{"compound": "intermetallic Ta₅NbW₃Ru₃", "space_group": "Pm", "system": "V_W (q = 0) defect (site 3 of 3), pure-element reservoirs, 24-atom supercell", "method": "PET-MAD-S 1.6 (machine-learned potential)", "ΔE_f [eV]": 2.38}
{"compound": "RbAuI₄O₁₂", "space_group": "P1", "system": "V_O (q = 0) defect (site 6 of 6), pure-element reservoirs, 36-atom supercell", "method": "DFT-HSE06", "ΔE_f [eV]": 1.09}
{"compound": "hafnium tungsten iridium oxide Hf₂WIrO₈", "space_group": "Cmmm", "system": "W_Hf (q = 0) defect, pure-element reservoirs, 24-atom supercell", "method": "DFT-r2SCAN", "ΔE_f [eV]": 5.56}
{"compound": "barium rhodium bismuth oxide Ba₃Rh₂BiO₉", "space_group": "P-3m1", "system": "Cᵢ (q = 0) defect, pure-element reservoirs, 30-atom supercell", "method": "DFT-HSE06", "remark": "doubtful: it includes the strain energy of another functional's geometry", "ΔE_f [eV]": -1.84}
{"compound": "magnesium cadmium zinc oxide Mg₂CdZnO₄", "space_group": "Cm", "system": "V_O (q = 0) defect (next to 2 Cd, 1 Mg and 1 Zn), pure-element reservoirs, 32-atom supercell", "method": "DFT (LDA)", "remark": "doubtful: it includes the strain energy of another functional's geometry", "ΔE_f [eV]": 3.17}
{"compound": "intermetallic LaNb₂Al₄", "space_group": "I4/mmm", "system": "La_Nb (q = 0) defect, pure-element reservoirs, 28-atom supercell", "method": "PET-OMat-S (machine-learned potential)", "ΔE_f [eV]": 1.55}
{"compound": "intermetallic MgYPt₆", "space_group": "P4/mmm", "system": "Y_Pt (q = 0) defect (next to 4 Mg and 8 Pt), pure-element reservoirs, 32-atom supercell", "method": "DFT-r2SCAN", "ΔE_f [eV]": -1.46}
{"compound": "intermetallic Ba₂Mg₃Al", "space_group": "R-3m", "system": "V_Al (q = 0) defect, pure-element reservoirs, 24-atom supercell", "method": "DFT-r2SCAN", "ΔE_f [eV]": 0.84}
{"compound": "intermetallic W₂IrPt", "space_group": "P4/mmm", "system": "Bᵢ (q = 0) defect, pure-element reservoirs, 36-atom supercell", "method": "DFT-r2SCAN", "remark": "doubtful", "ΔE_f [eV]": 0.85}
{"compound": "intermetallic V₇Ru", "space_group": "Im-3m", "system": "Ru_V (q = 0) defect (next to 8 V), 32-site supercell, μ_Ru at the Ru-rich limit", "method": "r²SCAN-L", "remark": "doubtful: it includes the strain energy of another functional's geometry", "ΔE_f [eV]": -1.48}
{"compound": "intermetallic HfPd₂Cu", "space_group": "P4/mmm", "system": "V_Cu (q = 0) defect, pure-element reservoirs, 32-atom supercell", "method": "r²SCAN+SOC", "remark": "doubtful: it includes the strain energy of another functional's geometry", "ΔE_f [eV]": 0.77}
{"compound": "cubic RuSe₂", "system": "V_Se (q = 0) defect, 24-site supercell, μ_Se at the Se-rich limit", "method": "DFT-PBEsol", "ΔE_f [eV]": 3.97}
{"compound": "CdSn2I6", "space_group": "C2/m", "system": "neutral I vacancy (next to 2 Cd and 1 Sn), 27-atom cell, from the pure elements", "method": "rVV10", "remark": "doubtful", "ΔE_f [eV]": 2.78}
{"compound": "Sn₂SSe₂Te", "space_group": "C2/m", "system": "Seᵢ (q = 0) defect, pure-element reservoirs, 24-atom supercell", "method": "r²SCAN+D3(BJ)-ATM+SOC", "remark": "doubtful: it includes the strain energy of another functional's geometry", "ΔE_f [eV]": 0.45}
{"compound": "calcium osmium indium oxide Ca₂OsInO₆", "space_group": "P2₁/c", "system": "V_O (q = 0) defect (next to 1 Os), pure-element reservoirs, 40-atom supercell", "method": "SevenNet-l3i5+D3(BJ) (machine-learned potential)", "remark": "not the ground state", "ΔE_f [eV]": 4.04}
{"compound": "SrMgAl3", "space_group": "I-4m2", "system": "neutral Al vacancy (4-fold site), 45-atom cell, from the pure elements", "method": "DFT-r2SCAN", "ΔE_f [eV]": 2.09}